Calculated properties

crystal & case & functional & remark & ΔG⦵ at 25 °C [kJ/mol] \\
\hline
aqueous conversion of [Ce(C2H6O2)(H2O)6]³⁺ (distorted square antiprismatic, doublet, ligand bound by 2 alcohol OH, protonated at coordinated alcohol O ×2) to [Ce(C2H6O2)(H2O)7]³⁺ (square antiprismatic, doublet, ligand bound by 1 alcohol OH, protonated at alcohol O and coordinated alcohol O) & balanced by liquid water; ligand, in any protonation state: ethylene glycol & LC-ωPBE-D3(BJ)/SMD//B3LYP-D4 with no outer waters & not checked against measurements & 14.6 \\
the aqueous conversion of [Fe(NO3)2(H2O)3] (pentagonal bipyramidal, quintet, ligand bound by 4 O) to [Fe(NO3)2(H2O)4] (octahedral, quintet, ligand bound by 2 O) & balanced by liquid water; ligand, in any protonation state: nitrate & ωB97M-V/SMD//B3LYP-D4 with 12 explicit outer waters and a learned potential's vibrations & not checked against measurements; unsure by about 10 kJ/mol & 7.0 \\
aqueous conversion of [Pt(C2H6NO)(H2O)2]⁺ (square planar, singlet, ligand bound by 1 alcohol O and 1 amine N) to [Pt(C2H7NO)(OH)(H2O)2]⁺ (square planar, singlet, ligand bound by 1 amine N, protonated at alcohol O) & balanced by liquid water; ligand, in any protonation state: ethanolamine & PBE0-D3(BJ)/SMD//B3LYP-D4 with no outer waters & not checked against measurements & 11.2 \\
the aqueous conversion of [La(C2H3O2)2(H2O)5]⁺ (distorted capped square antiprismatic, singlet, ligand bound by 4 carboxyl O) to [La(C2H3O2)2(H2O)6]⁺ (capped square antiprismatic, singlet, ligand bound by 3 carboxyl O) & balanced by liquid water; ligand, in any protonation state: acetate & ωB97M-V/SMD//B3LYP-D4 with no outer waters & not checked against measurements & 7.7 \\
aqueous conversion of [Ce(C4H5O6)(H2O)6]³⁺ (square antiprismatic, singlet, ligand bound by 1 alcohol O and 1 carboxyl O, protonated at alcohol O and carboxyl O ×2) to [Ce(C4H5O6)(H2O)7]³⁺ (tricapped trigonal prismatic, singlet, ligand bound by 1 alcohol O and 1 carboxyl O, protonated at alcohol O and carboxyl O ×2) & balanced by liquid water; ligand, in any protonation state: L-tartrate & ωB97M-V/SMD//B3LYP-D4 with 12 explicit outer waters and a learned potential's vibrations & not checked against measurements; unsure by about 10 kJ/mol & 10.0 \\
the aqueous conversion of [Cu(C5H8NO2)(H2O)4]⁺ (octahedral, doublet, ligand bound by 1 amine N and 1 carboxyl O) to [Cu(C5H8NO2)(H2O)3]⁺ (square pyramidal, doublet, ligand bound by 1 amine N and 1 carboxyl O) & balanced by liquid water; ligand, in any protonation state: L-prolinate & LC-ωPBE-D3(BJ)/SMD//B3LYP-D4 with no outer waters & not checked against measurements & -6.2 \\
aqueous conversion of [Cd(C2H5O7P2)(H2O)4]⁻ (octahedral, singlet, ligand bound by 2 phosphoryl O, protonated at alcohol O and phosphoryl O) to [Cd(C2H5O7P2)(H2O)5]⁻ (capped trigonal prismatic, singlet, ligand bound by 2 phosphoryl O, protonated at alcohol O and phosphoryl O) & balanced by liquid water; ligand, in any protonation state: 1-hydroxyethane-1,1-diphosphonate & r2SCAN-D4/SMD//B3LYP-D4 with no outer waters & not checked against measurements & 9.2 \\
aqueous conversion of [WO2(C2H2O3)(OH)]⁻ (distorted square pyramidal, singlet, ligand bound by 1 alcohol O and 1 carboxyl O) to [WO2(C2H2O3)(OH)(H2O)]⁻ (octahedral, singlet, ligand bound by 1 alcohol O and 1 carboxyl O) & balanced by liquid water; ligand, in any protonation state: glycolate & PBE0-D3(BJ)/SMD//B3LYP-D4 with no outer waters & not checked against measurements & 20.6 \\
the aqueous conversion of [Ce(H2PO4)3(H2O)6] (tricapped trigonal prismatic, doublet, ligand bound by 3 phosphoryl O, protonated at phosphoryl O ×6) to [Ce(H2PO4)3(H2O)4] (pentagonal bipyramidal, doublet, ligand bound by 3 phosphoryl O, protonated at phosphoryl O ×6) & balanced by liquid water; ligand, in any protonation state: phosphate & PBE0-D3(BJ)/SMD//B3LYP-D4 with no outer waters & not checked against measurements & 6.6 \\
the aqueous conversion of [Ce(SO4)(H2O)7]²⁺ (tricapped trigonal prismatic, singlet, ligand bound by 2 sulfuryl O) to [Ce(SO4)(H2O)7]²⁺ (square antiprismatic, singlet, ligand bound by 1 sulfuryl O) & ligand, in any protonation state: sulfate & LC-ωPBE-D3(BJ)/SMD//B3LYP-D4 with no outer waters & not checked against measurements & -2.9 \\
aqueous conversion of [Ta(C2O4)2(OH)2(H2O)]⁻ (pentagonal bipyramidal, singlet, ligand bound by 4 carboxyl O) to [Ta(C2HO4)(C2O4)(OH)3]⁻ (octahedral, singlet, ligand bound by 3 carboxyl O, protonated at carboxyl O) & balanced by liquid water; ligand, in any protonation state: oxalate & ωB97M-V/SMD//B3LYP-D4 with no outer waters & not checked against measurements & 16.6 \\
aqueous conversion of [Ce(C10H12N2O8)(H2O)2] (distorted dodecahedral, singlet, ligand bound by 2 amine N and 4 carboxyl O) to [Ce(C10H12N2O8)(H2O)3] (tricapped trigonal prismatic, singlet, ligand bound by 2 amine N and 4 carboxyl O) & balanced by liquid water; ligand, in any protonation state: ethylenediaminetetraacetate & LC-ωPBE-D3(BJ)/SMD//B3LYP-D4 with no outer waters & not checked against measurements & 42.8 \\
aqueous conversion of [Ta(C2H4O2)(OH)4]⁻ (distorted octahedral, singlet, ligand bound by 2 alcohol O) to [Ta(C2H5O2)(OH)5]⁻ (octahedral, singlet, ligand bound by 1 alcohol O, protonated at alcohol O) & balanced by liquid water; ligand, in any protonation state: ethylene glycol & ωB97M-V/SMD//B3LYP-D4 with no outer waters & not checked against measurements & 16.0 \\
aqueous conversion of [Mg(C2H7O7P2)(H2O)4]⁺ (octahedral, singlet, ligand bound by 2 phosphoryl O, protonated at alcohol O and phosphoryl O ×3) to [Mg(C2H7O7P2)(H2O)5]⁺ (octahedral, singlet, ligand bound by 1 phosphoryl O, protonated at alcohol O and phosphoryl O ×3) & balanced by liquid water; ligand, in any protonation state: 1-hydroxyethane-1,1-diphosphonate & ωB97M-V/SMD//B3LYP-D4 with no outer waters & not checked against measurements & 11.5 \\
the aqueous conversion of [Sn(NH3)(OH)(H2O)2]⁺ (distorted seesaw, singlet) to [Sn(NH3)(OH)(H2O)3]⁺ (square pyramidal, singlet) & balanced by liquid water & LC-ωPBE-D3(BJ)/SMD//B3LYP-D4 with no outer waters & not checked against measurements & 18.3 \\
aqueous conversion of [WO2(C7H4O3)(OH)(H2O)]⁻ (distorted octahedral, singlet, ligand bound by 1 carboxyl O and 1 phenolic O) to [WO2(C7H4O3)(OH)]⁻ (trigonal bipyramidal, singlet, ligand bound by 1 carboxyl O and 1 phenolic O) & balanced by liquid water; ligand, in any protonation state: salicylate & LC-ωPBE-D3(BJ)/SMD//B3LYP-D4 with no outer waters & not checked against measurements & -1.6 \\